Simulation summary

- Ru$_2$SnPb$_3$ (No. 42): r²SCAN+rVV10 formation energy per atom 0.13 eV atom⁻¹
- Pd$_2$Ge (No. 139), $\mathrm{Bi_{Ge}}$, 1/8 substitution: r2SCAN ΔE$_{sub}$ 1.41 eV
- ScInAl (P-6m2), (11-20) surface, 7.0 Å film: PBEsol (remark: doubtful) average DOS within approximately ±0.2 eV of the Fermi level 0.739 states/eV per atom
- TaRu$_3$Ge$_2$ (No. 123): r2SCAN formation energy per atom -0.28 eV atom⁻¹
- LaYO$_2$ (No. 166): MACE-MPA-0 (machine-learned potential) (remark: without LO-TO splitting) highest Γ-point phonon frequency 554 cm^-1
- La4Te3S (R-3m), (11-20) surface, 10.9 Å film: r2SCAN average distance from each atom to its closest neighbor 3.058 angstrom, slab thickness d between the centres of the outermost atoms 9.455 angstrom, minimum nearest-neighbour distance 2.817 angstrom
- antifluorite dilithium oxide, $\mathrm{Cd_{Li}}$, 6.25% Cd substitution: PBEsol (remark: doubtful: the moment doesn't fit the electron count, so bands are partly filled on this k-mesh) total spin moment per cell 0.531 μB, largest local magnetic moment (spin contribution) 0.081 μB
- CaAg$_2$ZnF$_8$ (No. 12): r2SCAN volume per atom 14.3 Å^3/atom
- La$_2$Sc$_2$Bi$_2$P (No. 139), $\mathrm{Va_{La}}^{0}$, simulation box of 35 atoms: optPBE-vdW average DOS within approximately ±0.4 eV of the Fermi level 0.853 states/eV per atom
- Hf$_4$Bi$_5$Sb$_3$ (No. 42): HSE12s+SOC volume per atom 25.7 Å^3/atom
- RbAgS$_3$, (001) surface slab, around 10 Å in thickness, indices relative to the ordered structure's axes, outermost S exchanged for O: r2SCAN EA 2.82 eV
- ScAl$_2$(11$\bar{2}$0) (No. 191), slab thickness = 13.4 Å: PBEsol work function 4.36 eV
- YCuO$_3$ (No. 62), $\mathrm{Ba_{Y}}$, 1/8 substitution: r²SCAN+D3(BJ)-ATM theoretical largest eigenvalue gap in the neighborhood of the Fermi level 0.240 eV, theoretical highest occupied to lowest unoccupied eigenvalue gap 0.000 eV
- HfZr$_3$CN$_3$ (No. 99): PET-OMat-S (machine-learned potential) formation energy per atom -1.62 eV atom⁻¹
- NiCu3Al (R3m): PBEsol elastic constant C$_{33}$ 289.9 GPa, elastic constant C$_{44}$ 58.06 GPa, largest local magnetic moment (spin contribution) 0.116 μB, ν$_H$ 0.328, v$_L$ (polycrystal) 5.529 km/s, speed of sound (shear waves, polycrystal) 2.798 km/s
- Fe$_4$PtNi$_3$(11$\bar{2}$0) (No. 160), slab thickness = 5.1 Å: r2SCAN work function 4.31 eV
- SiAs2, neutral Si vacancy (site 2 of 2) in a sheet, 48-atom cell, As-rich: PBEsol ΔE$_f$ 1.93 eV
- Cu$_2$SiTe$_4$ (No. 111), $\mathrm{Ag_{Cu}}$, 1/8 substitution: r2SCAN ΔE$_{sub}$ 0.22 eV
- Cd3SSe2 (P3m1), Sb substituting for Se (site 4 of 4), 8.33% Sb: r2SCAN cell parameter a 4.281 angstrom, c 21.19 angstrom, average distance from the dopant site to its 4 nearest neighbors 2.756 angstrom, ΔV$_{atom}$/V$_{atom}$ 1.041 %
- Nb4Pt (Fmmm): r²SCAN+SOC theoretical band gap 0.00 eV
- Zn3CdHg2S6 (P1): PBEsol formation energy per atom -0.58 eV atom⁻¹
- YTlSeTe (P-6m2): PBEsol elastic constant C$_{13}$ 27.67 GPa, elastic constant C$_{33}$ 72.13 GPa, elastic constant C$_{44}$ 25.38 GPa, ν$_H$ 0.267, v$_L$ (polycrystal) 3.183 km/s, speed of sound (shear waves, polycrystal) 1.796 km/s
- CaAl$_2$B$_2$O$_7$ (No. 155), $\mathrm{Cd_{Al}}$, 1/8 substitution: HISS (remark: doubtful: the cell isn't fully relaxed) theoretical largest eigenvalue gap in the neighborhood of the Fermi level 3.683 eV, theoretical highest occupied to lowest unoccupied eigenvalue gap 3.117 eV, total spin moment per cell 1 μB, largest local magnetic moment (spin contribution) 0.788 μB
- SnGe4C (I-4m2), As substituting for Ge (next to 2 Ge and 2 Sn), 1 in 20: r2SCAN average DOS within approximately ±0.4 eV of the Fermi level 0.161 states/eV per atom